* interstitial hydrogen in amorphous indium gallium zinc oxide (In:Ga:Zn = 1:3:6), charge state q = +1, hydroxyl with r(O–Zn) = 1.94, 1.99, 2.07 Å and r(H···O) = 1.77 Å to the next O: DFT (r2SCAN) (remark: a learned potential made the glass; this method's wavenumbers just missed their lab check) harmonic O-H stretch wavenumber 3216 cm-1, O-H bond length 0.991 Å, Bader charge of H 0.62 e
* monoclinic HfO2 (P21/c, monoclinic), diffusion of interstitial Mo, path: the lowest for long-range travel along one line, charge +2: DFT (PBEsol) (remark: a rival form or path lies close; not checked against measurements) migration volume (positive if pressure raises the barrier) 10.1 Å³
* zinc-blende GeSi (F-43m), ordered model: HSE06 (partly with r2SCAN force constants) + Boltzmann transport (3- and 4-phonon and isotope scattering) (remark: not checked against measurements; the real, disordered material conducts heat much less well) lattice thermal conductivity at 300 K (free paths limited by boundaries to 20 nm) 10.7 W/(m K), lattice thermal conductivity at 300 K (free paths limited by boundaries to 100 nm) 30.4 W/(m K), lattice thermal conductivity at 300 K (free paths limited by boundaries to 1000 nm) 75.5 W/(m K)
* hydrogenated amorphous silicon carbonitride (SiCN:H) with 21% H (modelled as Si46N32C26H28), reaction Si-N + HF → Si-F + H-N of one molecule with one Si-N bond, at one 1.79 Å bond picked for a low product, with the attacked Si bonded to 1 H and 3 N, and the leaving N to 3 Si at angles of 89° and 120° to the bond: transition-state theory on r2SCAN+rVV10 (remark: not checked against measurements; the glass is a bond-switching model; the highest of 2 saddles; no tunnelling or back reaction) log10 of the prefactor in s⁻¹ (including the zero-point term, 25 °C) 12.7, log10 of the prefactor in s⁻¹ (including the zero-point term, 400 °C) 12.6, log10 of the prefactor in s⁻¹ (including the zero-point term, 900 °C) 12.6
* beta-Ga2O3 (C2/m, monoclinic), V_{O} center, O site in a shell of 3 Ga, mean radius 1.87 Å, charge states +1 and 0 with net moments of 1 μB and 0 μB respectively, the +1 state being metastable: HISS (remark: one charge is never the lowest (negative U); the host also self-traps holes; such barriers missed their lab check, and real ones can be far lower) classical capture barrier from the configuration-coordinate curves (hole capture at charge 0) 0.39 eV, Marcus capture barrier (hole capture at charge 0) 0.24 eV
* TaF5 on clean W(110), molecular adsorbate, areal density 0.88 nm⁻²: rev-vdW-DF2 (remark: at best metastable, as a reacted form is lower in r2SCAN+rVV10) shortest bond from adsorbate Ta to surface W 2.80 Å
* a-SiO2 (4.1 OH/nm²), reaction O-H* + Hf(OtBu)4 → O-Hf(OtBu)3* + tBuOH (Hf(OtBu)4 = tetrakis(tert-butoxo)hafnium) at a full inhibitor layer of butylphosphonic acid (bound by BuPO3H2 + OH* → PC4H10O3* + H2O; 3.4 per nm²), supercell area of 1.45 nm²: HSE06-D3(BJ)//r2SCAN+rVV10 (remark: not checked against measurements; crowded by its periodic images; from a constrained structure, not a true saddle; one patch of a glass that a learned potential made; other bonds change too; the slab has a lower form) activation barrier (from the adsorbed state) 7.51 eV
* TaC (Fm-3m), Al migration by the interstitial mechanism: PBEsol on r2SCAN geometries (remark: not checked against measurements) migration barrier (in all three dimensions) 2.47 eV, solution energy at the highest saddle (against bulk Al) 10.72 eV